Simulation summary

Task: estimate the DFT (r2SCAN) result for YRu4P3 in P4/mmm.
Answer: absorption of a small sphere in water (400 to 700 nm) 15 μm²/μm³ and absorption of a small sphere in water (700 to 1350 nm) 8.5 μm²/μm³

Q: What does DFT (r2SCAN) give for Ca2Ni6BP in R-3m, rhombohedral?
A: The absorption of a small sphere in water (400 to 700 nm) is 25 μm²/μm³ and the absorption of a small sphere in water (700 to 1350 nm) is 5.7 μm²/μm³.

Q: What does DFT (r2SCAN) give for TiVCAs in P63mc, hexagonal?
A: The absorption of a small sphere in water (400 to 700 nm) is 14 μm²/μm³ and the absorption of a small sphere in water (700 to 1350 nm) is 4.5 μm²/μm³.

Task: estimate the DFT (r2SCAN) result for YCuP2 in P4/nmm, tetragonal.
Answer: absorption of a small sphere in water (400 to 700 nm) 16 μm²/μm³ and absorption of a small sphere in water (700 to 1350 nm) 6.7 μm²/μm³

Q: What does DFT (r2SCAN) give for Ta6NiRu5 in Immm, orthorhombic?
A: The absorption of a small sphere in water (400 to 700 nm) is 9.5 μm²/μm³ and the absorption of a small sphere in water (700 to 1350 nm) is 5.4 μm²/μm³.

Task: estimate the DFT (r2SCAN) result for Sr2PtAu3In4 in P-4m2, tetragonal.
Answer: absorption of a small sphere in water (400 to 700 nm) 28 μm²/μm³ and absorption of a small sphere in water (700 to 1350 nm) 4.2 μm²/μm³

Task: estimate the DFT (r2SCAN) result for CaLa4Mg2 in R-3m, rhombohedral.
Answer: absorption of a small sphere in water (400 to 700 nm) 20 μm²/μm³ and absorption of a small sphere in water (700 to 1350 nm) 4.6 μm²/μm³

Task: estimate the DFT (r2SCAN) result for Ti3Ni2Ir2 in C2/m.
Answer: absorption of a small sphere in water (400 to 700 nm) 8.9 μm²/μm³ and absorption of a small sphere in water (700 to 1350 nm) 3.4 μm²/μm³

Q: What does DFT (r2SCAN) give for MgNbPd4 in C2/m, monoclinic?
A: The absorption of a small sphere in water (400 to 700 nm) is 12 μm²/μm³ and the absorption of a small sphere in water (700 to 1350 nm) is 5.0 μm²/μm³.

Task: estimate the DFT (r2SCAN) result for CaAg6Sn6 in Immm, orthorhombic.
Answer: absorption of a small sphere in water (400 to 700 nm) 12 μm²/μm³ and absorption of a small sphere in water (700 to 1350 nm) 3.3 μm²/μm³

Task: estimate the DFT (r2SCAN) result for ScPdCuSi2 in I-4m2, tetragonal.
Answer: absorption of a small sphere in water (400 to 700 nm) 18 μm²/μm³ and absorption of a small sphere in water (700 to 1350 nm) 7.1 μm²/μm³

Task: estimate the DFT (r2SCAN) result for IrSe2 in C2/m.
Answer: absorption of a small sphere in water (400 to 700 nm) 8.2 μm²/μm³ and absorption of a small sphere in water (700 to 1350 nm) 3.3 μm²/μm³